Computed values

[r2SCAN+U] trigonal Rb2Pu(PO4)2 (space group No. 147): minimum P–O interatomic distance = 1.51 angstrom, minimum Pu–O interatomic distance = 2.24 angstrom, minimum Rb–O interatomic distance = 2.79 angstrom
[r2SCAN] cubic Mn3Ni2Si (space group No. 227): minimum Ni–Si interatomic distance = 2.32 angstrom, minimum Mn–Ni interatomic distance = 2.52 angstrom
[r2SCAN+U] monoclinic CeAgP4O12 (space group No. 14): minimum P–O interatomic distance = 1.48 angstrom, minimum Ce–O interatomic distance = 2.44 angstrom, minimum Ag–O interatomic distance = 2.47 angstrom
[r2SCAN] Y2MgIn2 (space group P4/mbm): distance between nearest indium atoms = 2.90 angstrom, minimum Mg–In interatomic distance = 2.99 angstrom, minimum Y–In interatomic distance = 3.14 angstrom
[r2SCAN] Al2GeSe4 (space group Cccm): minimum Al–Se interatomic distance = 2.39 angstrom, minimum Ge–Se interatomic distance = 3.07 angstrom
[r2SCAN+U+rVV10] monoclinic Sn2VF6 (space group No. 12): minimum V–F interatomic distance = 2.07 angstrom, minimum Sn–F interatomic distance = 2.17 angstrom
[r2SCAN] monoclinic VFeGe (space group No. 12): minimum Fe–Ge interatomic distance = 2.41 angstrom, minimum V–Fe interatomic distance = 2.53 angstrom, distance between nearest vanadium atoms = 2.62 angstrom
[r2SCAN+U+rVV10] RbLiMnBr4 (space group P21/m): minimum Mn–Br interatomic distance = 2.49 angstrom, minimum Li–Br interatomic distance = 2.50 angstrom, minimum Rb–Br interatomic distance = 3.36 angstrom
[r2SCAN+rVV10] monoclinic C15H11N3O3 (space group No. 9): minimum H–N interatomic distance = 1.02 angstrom, minimum C–H interatomic distance = 1.07 angstrom, distance between nearest carbon atoms = 1.21 angstrom, minimum O–N interatomic distance = 1.23 angstrom, minimum C–O interatomic distance = 1.24 angstrom, minimum C–N interatomic distance = 1.36 angstrom
[r2SCAN+rVV10] monoclinic C14H12N4PbS2 (space group No. 7): minimum C–H interatomic distance = 1.08 angstrom, minimum C–N interatomic distance = 1.18 angstrom, distance between nearest carbon atoms = 1.38 angstrom, minimum C–S interatomic distance = 1.62 angstrom, minimum Pb–N interatomic distance = 2.38 angstrom
[r2SCAN+rVV10] orthorhombic LiBr·H2O (space group No. 51): minimum O–H interatomic distance = 0.98 angstrom, minimum Li–O interatomic distance = 2.01 angstrom, minimum H–Br interatomic distance = 2.36 angstrom
[r2SCAN] orthorhombic LaPdSnGe (space group No. 63): minimum Pd–Ge interatomic distance = 2.53 angstrom, minimum Pd–Sn interatomic distance = 2.62 angstrom, minimum La–Ge interatomic distance = 3.25 angstrom
[r2SCAN] monoclinic La2Fe2Ge2C (space group No. 12): minimum Fe–C interatomic distance = 1.82 angstrom, minimum Fe–Ge interatomic distance = 2.41 angstrom, minimum La–C interatomic distance = 2.75 angstrom
[r2SCAN+rVV10] triclinic CmBr4 (space group No. 2): distance between nearest bromine atoms = 2.44 angstrom, closest curium–bromine separation = 2.83 angstrom
[r2SCAN] orthorhombic Y2RhPt5 (space group No. 55): minimum Y–Rh interatomic distance = 2.86 angstrom, distance between nearest platinum atoms = 2.87 angstrom, minimum Y–Pt interatomic distance = 2.87 angstrom
[r2SCAN] tetragonal GdRuAsO (space group No. 129): minimum Gd–O interatomic distance = 2.29 angstrom, minimum Ru–As interatomic distance = 2.41 angstrom